With r²SCAN, we obtain for an O atom (bonded to 1 In, 1 Ga and 2 Zn at 1.91 to 2.37 Å) in a-InGaZnO4 (cooling rate 270 K/ps) (defect-free, melt-quenched sample 4) (remark: such values missed their lab check; a learned potential made the glass) a quadrupole coupling C_Q of ¹⁷O of 5.37 MHz and a field-gradient asymmetry η of 0.72.